First-principles data

formula & space group & theory & remark & result \\
\hline
Li3 Sb2 Sm1 & P-3m1 & HSE & 4f levels left out & computed direct band gap 1.22 eV \\
Ga1 O9 Sr3 Ti2 & P-3m1 & r²SCAN & - & ε′(633 nm) 3.8; absorptive part ε2 of the complex permittivity for 633 nm light 0.21 \\